Simulation summary

MnCo2(001) (Cmcm, no. 63), 7.8 Å thick layer | DFT-PBEsol (remark: doubtful) | net magnetic moment μ: 0.04 μB per atom
TaPdCu4 (F-43m, no. 216), vanadium dopant on a tantalum site, 1 of 4 replaced | DFT-PBEsol | spin polarisation near the Fermi level: 10.87 % | total spin magnetic moment of the cell: 1.938 Bohr magnetons | largest local magnetic moment (spin contribution): 1.706 Bohr magnetons